{"compound": "Cs2B2S3O13", "space_group": "P21/c", "method": "r2SCAN", "electron effective mass along b [mₑ]": 0.55, "me* at 20° from c [mₑ]": 0.56, "effective mass of electrons at an angle of 11° to [101] [mₑ]": 0.59}
{"compound": "Ca2In", "space_group": "Pnma", "method": "r2SCAN", "reflectance at 450 nm [%]": 58, "reflectance at 550 nm [%]": 60, "reflectance at 633 nm [%]": 57, "reflectance at 650 nm [%]": 58}